Simulation summary

## amorphous In-Ga oxide (In:Ga = 1:2), O vacancy with one H 2.5 Å away (charge 0; as H on metal; the missing O was bonded to 1 In and 3 Ga; the metals nearest to the vacant site are Ga at 1.8 Å, Ga at 2.0 Å, Ga at 2.3 Å, In at 2.6 Å and Ga at 3.2 Å)
LAK on r2SCAN geometries results
remark: not checked against measurements; a learned potential made the glass; this form is never the stable one in HSE06
standard deviation of the whole ESR pattern from In, Ga and H hyperfine splittings: 85.8 mT
standard deviation of the whole ESR pattern from In, Ga and H hyperfine splittings (without the nucleus that adds most): 12.1 mT
participation ratio of the spin (as a share of a cell of about 180 atoms): 0.034

## amorphous 3:1:1 indium-gallium-zinc oxide, O vacancy with one H 2.9 Å away (charge 0; as H on metal; the missing O was bonded to 2 In, 1 Ga and 1 Zn; the metals nearest to the vacant site are Ga at 1.6 Å, In at 2.2 Å, In at 2.3 Å, Zn at 2.4 Å and Ga at 3.2 Å)
r2SCAN results
remark: not checked against measurements; a learned potential made the glass; the structure isn't a minimum in HSE06; it may ionize in a larger cell; this form is never the stable one in HSE06
standard deviation of the whole ESR pattern from In, Ga and H hyperfine splittings: 100.6 mT
standard deviation of the whole ESR pattern from In, Ga and H hyperfine splittings (without the nucleus that adds most): 15.3 mT
participation ratio of the spin (as a share of a cell of about 170 atoms): 0.034

## amorphous indium-zinc oxide (5:1 In:Zn), O vacancy with one H 2.5 Å away (charge 0; as H on metal; the missing O was bonded to 3 In and 1 Zn; the metals nearest to the vacant site are In at 2.0 Å, In at 2.4 Å, In at 2.5 Å, In at 2.5 Å and Zn at 3.7 Å)
r2SCAN results
remark: not checked against measurements; a learned potential made the glass; it may ionize in a larger cell; this form is never the stable one in HSE06
standard deviation of the whole ESR pattern from In, Ga and H hyperfine splittings: 350.5 mT
standard deviation of the whole ESR pattern from In, Ga and H hyperfine splittings (without the nucleus that adds most): 18.1 mT
participation ratio of the spin (as a share of a cell of about 170 atoms): 0.040

## amorphous indium-zinc oxide (1:1 In:Zn), O vacancy with one H 2.7 Å away (charge 0; as H on metal; the missing O was bonded to 2 In and 1 Zn; the metals nearest to the vacant site are In at 1.7 Å, Zn at 2.1 Å, In at 2.2 Å, In at 3.1 Å and Zn at 3.7 Å)
LAK on r2SCAN geometries results
remark: not checked against measurements; a learned potential made the glass; this form is never the stable one in HSE06
standard deviation of the whole ESR pattern from In, Ga and H hyperfine splittings: 248.8 mT
standard deviation of the whole ESR pattern from In, Ga and H hyperfine splittings (without the nucleus that adds most): 7.4 mT
participation ratio of the spin (as a share of a cell of about 160 atoms): 0.042